Compound, Case, Functional, Remark, Result
"zinc-blende ZnS(110), with one H2S for each top Zn, a third of them split into SH and H", "etch step *Zn + *SH + HBr(g) → *Zn-Br + H2S(g) (HBr turning SH into H2S), in-plane supercell area: 1.22 nm2", RPBE//r2SCAN+rVV10, not checked against measurements; includes a rearrangement after desorption; the product is barely a minimum; the reference surface relaxed to a lower form, ΔE_des of the gaseous product -0.97 eV
fluorine-terminated m-HfO2(-111) with a F surface density of 18.3 nm⁻², "ligand transfer F* + Hhfac → hfac* + HF, which hands hfac to a top Hf atom (originally bonded to 5 F and 3 O), in-plane supercell area: 1.31 nm2", rev-vdW-DF2//r2SCAN+rVV10, "not checked against measurements; includes a rearrangement after desorption; the starting site has a lower form; the surface is metastable, as it has a lower form", ΔE_des of the gaseous product -0.04 eV
α-cristobalite SiO2(101) with 4.9 single silanols per nm², "reaction Ge-O-H* + Hf(NMe2)4 → Ge-O-Hf(NMe2)3* + HNMe2 (next cycle's ligand exchange; following O-H* + GeCl4 → O-GeCl3* + HCl and then O-GeCl3* + H2O → O-GeCl2(OH)* + HCl and then O-GeCl2(OH)* + H2O → O-GeCl(OH)2* + HCl and then O-GeCl(OH)2* + H2O → O-Ge(OH)3* + HCl; the grafted Ge is bonded to one O of the surface), 1.63 nm² cell", HSE06-D3(BJ)//r2SCAN+rVV10, not checked against measurements; includes a rearrangement after desorption; other bonds change too, energy of desorption of the gaseous product -0.08 eV
β-Si3N4(0001) with 6.0 NH2 and 6.0 NH per nm², "reaction N-H* + Hf(NEt2)4 → N-Hf(NEt2)3* + HNEt2 (first ligand exchange), 1.50 nm² cell", HSE06-D3(BJ)//r2SCAN+rVV10, not checked against measurements; includes a rearrangement after desorption, energy of desorption of the gaseous product -0.67 eV
Si(001)-(2×1)-H surface with the in-plane lattice strained +3.0% from its unstrained value, "reaction H* + H* → H2(g) (recombinative desorption; both atoms leave one Si atom) with both atoms from the first of two neighbouring top atoms that aren't dimerised (SiH-H and SiH-H), 2.51 nm² simulation cell", ωB97M-V//r2SCAN+rVV10 with a CCSD(T) cluster correction, not checked against measurements; includes a rearrangement after desorption, energy of desorption of the gaseous product -0.12 eV
"H-covered Ge(001)-2×1, strained by −3.0% in its plane", "reaction H* + H* → H2(g) (recombinative desorption; both atoms leave one Ge atom) with both atoms from the first of two neighbouring top atoms that aren't dimerised (GeH-H and GeH-H), 2.41 nm² cell", ωB97M-V//r2SCAN+rVV10, not checked against measurements; includes a rearrangement after desorption, energy of desorption of the gaseous product -0.14 eV
"Si0.5Ge0.5(100)-(2×1), with one Cl on each dimer atom", "etch step (*Si)SiCl3 → *SiCl + SiCl2(g) (SiCl2 leaving; once the site has reacted with 2 Cl2), 1.22 nm² cell", rev-vdW-DF2//r2SCAN+rVV10, r2SCAN+rVV10 missed its lab check on desorption; a better way to the gas may need less; includes the strain of a crowded layer; one random arrangement of the alloy, ΔE_des of the gaseous product 0.30 eV
LaF3 (0001) surface, "ligand transfer F* + Si(CH3)4 → CH3* + SiF(CH3)3, which hands CH3 to a top La atom (originally bonded to 9 F), in-plane supercell area: 1.33 nm2", RPBE//r2SCAN+rVV10, not checked against measurements; includes a rearrangement after desorption; other bonds change too, ΔE_des of the gaseous product -0.83 eV
bixbyite-structure In2O3(111) fluorinated to 3.4 F per nm², "ligand transfer F* + Si(CH3)3(NMe2) → NMe2* + SiF(CH3)3, which hands NMe2 to a top In atom (originally bonded to 3 O and 3 F), in-plane supercell area: 1.78 nm2", rev-vdW-DF2//r2SCAN+rVV10, not checked against measurements; includes a rearrangement after desorption; the product has a lower form, ΔE_des of the gaseous product -0.25 eV
F-covered Ru(0001) (4.0 F atoms per nm² on the terrace), "etch step *RuF3 + *F → RuF4(g) (the Ru is an adatom, and takes F from the terrace), in-plane supercell area: 1.01 nm2", rev-vdW-DF2//r2SCAN+rVV10, not checked against measurements; a structure isn't fully relaxed; the open-shell product is less sure, ΔE_des of the gaseous product 3.86 eV; desorption energy of the gas-phase product from its most stable adsorbed configuration found 3.94 eV
Ta(110) with 3.3 Br per nm² on its terrace, "etch step *TaBr3 + *Br → TaBr4(g) (the Ta is an adatom, and takes Br from the terrace), 1.23 nm² cell", RPBE//r2SCAN+rVV10, not checked against measurements; its electronic state is in doubt; the open-shell product is less sure, ΔE_des of the gaseous product 2.55 eV
F-covered Nb(110) (0.8 F atoms per nm² on the terrace), "etch step *NbO + *F → NbOF(g) (the Nb is an adatom, and takes F from the terrace), in-plane supercell area: 1.23 nm2", rev-vdW-DF2//r2SCAN+rVV10, not checked against measurements; the open-shell product is less sure, ΔE_des of the gaseous product 4.89 eV; desorption energy of the gas-phase product from its most stable adsorbed configuration found 5.32 eV
clean tetragonal SrTiO3(001) with TiO2 as the outermost layer, "etch step *OH + *OH → *O + H2O(g) (H2O forming from OH and a neighbouring OH; once the site has reacted with 2 HF), in-plane supercell area: 1.21 nm2", ωB97M-V//r2SCAN+rVV10, not checked against measurements, ΔE_des of the gaseous product 0.53 eV